Crystal	Symmetry	System	Theory	Remark	ΔE_f [eV per atom]	experiment
CdIn2HfO4	P-3m1, trigonal	-	SevenNet-0 (machine-learned potential)	doubtful: it includes the strain energy of another functional's geometry	-1.64	-
ordered Si0.75Ge0.25O2	Pmmm, orthorhombic	-	DFT-PBEsol	-	-2.54	-
PrMnB4	Pbam, orthorhombic	-	DFT-PBE	-	-0.47	-
MgVPCl	P4/mmm, tetragonal	-	PET-OMat-S (machine-learned potential)	-	-0.51	-
CoNi2Al3	P21/m, monoclinic	-	DFT (LDA)	doubtful: it includes the strain energy of another functional's geometry	-0.66	-
ilmenite-type MnSnO3	R-3	-	MS2	doubtful: it includes the strain energy of another functional's geometry	-1.79	-
NbTi3Si8	Pmm2, orthorhombic	-	MACE-MPA-0 (machine-learned potential)	-	-0.54	-
Hf2Cr3CN4	R-3m, rhombohedral	-	DFT (r2SCAN)	-	-1.07	-
B2 ZrRh	-	-	PET-MAD-S 1.6 (machine-learned potential)	-	-0.81	-
Au5Sn	R32, rhombohedral	-	DFT (LDA)	-	-0.07	formation enthalpy = -34.8 kJ/mol (ζ′, hcp)
Cu2InGaO4	P-3m1	-	DFT-PBE	-	-1.15	-
Sn4C3Ge	P3m1, trigonal	-	rev-vdW-DF2	-	0.75	-
PbSiP2	R3m, rhombohedral	-	PET-OMAD-S (machine-learned potential)	doubtful: it includes the strain energy of another functional's geometry	0.05	-
ordered Na1.5Li1.5P	Pmmm, orthorhombic	-	DFT-PBEsol	-	-0.34	-
MgSnO2	P4mm, tetragonal	-	vdW-DF-cx	-	-1.93	-
ordered Sn0.5Si0.5SSe	-	atomically thin sheet	SevenNet-0 (machine-learned potential)	-	-0.40	-